Calculated properties

| Crystal | Functional | Remark | Result |
|---|---|---|---|
| H_i defect in amorphous Ga-Zn oxide, cation ratio Ga:Zn = 1:5 | r2SCAN | a learned potential made the glass; not checked against measurements | σ(E_m,min) over sites, proton hop to another O, q = +1 0.27 eV; std. dev. of the lowest single-hop energy barrier over sites, H migration among metal sites, charge state -1 0.32 eV |
| O-vacancy defect in an a-Ga-Zn-O film composition of Ga:Zn = 2:1 (atomic) | HSE06 | a learned potential made the glass; not checked against measurements; in r2SCAN it would probably ionise first at most sites; a larger cell would probably lower r2SCAN's barrier at some sites | σ over sites of the lowest single-hop barrier for vacancy migration, charge 0 0.59 eV |